Calculated properties

r²SCAN run on Sc6Ru5Al (space group No. 71) finished: atomic volume = 16.7 Å³ per atom
r2SCAN+rVV10 run on UTeBr (space group No. 59) finished: atomic volume = 37.7 Å³ per atom